{"compound": "AuAlSe2", "space_group": "P3m1", "method": "r2SCAN", "density of states within about 0.2 eV of the Fermi energy [states/eV per atom]": 0.161, "⟨v_F⟩ [10⁵ m/s]": 3.526}
{"compound": "tetragonal Ba2TiRuO6", "space_group": "P4/mmm", "system": "-1.5% biaxial strain in the (001) plane, other dimensions held", "method": "PBEsol", "density of states within about 0.2 eV of the Fermi energy [states/eV per atom]": 0.364, "spin polarisation near the Fermi level [%]": 5.80, "energy relative to the unstrained structure [meV atom⁻¹]": 8.711, "average in-plane stress (tensile positive) [GPa]": -7.238}